Computed values

| Formula | Symmetry | Theory | Result |
|---|---|---|---|
| Zr2Ti2PbGa | #107 | HSE | mean atomic volume 20.1 Å3/atom |
| Cu2SiSeTe2 | #36 | GGA-PBEsol | calculated VBM–CBM gap 0.27 eV |